Task: estimate the r2SCAN+rVV10 result for monolayer CuScP2Se6 with a CuInP2S6-type structure (upward-pointing dipole, relaxed from a polar starting structure) (remark: not checked against measurements; another form is lower than the polar one).
Answer: thickness t between the top and bottom planes of atoms 3.50 Å, P_2D (out of plane, positive upward) 4.24 pC/m and electrostatic potential offset of the upper vacuum from the lower vacuum 0.479 V

Task: estimate the r2SCAN+rVV10 result for monolayer NbOClI in the NbOI2 structure, Cl on the upper side and I on the lower side (relaxed from a polar start) (remark: not checked against measurements).
Answer: thickness t between the top and bottom planes of atoms 4.24 Å, 2D in-plane polarisation 123 pC/m, electrostatic potential offset of the upper vacuum from the lower vacuum -1.042 V and effective charge from the dipole moment per metal atom divided by its polar displacement 9.8 e

Q: What does r2SCAN+rVV10 give for NbOI2-structured monolayer HfOF2 (relaxed from a polar start) (remark: not checked against measurements; it has no polar well; another form is lower than the polar one)?
A: The thickness t between the top and bottom planes of atoms is 2.56 Å.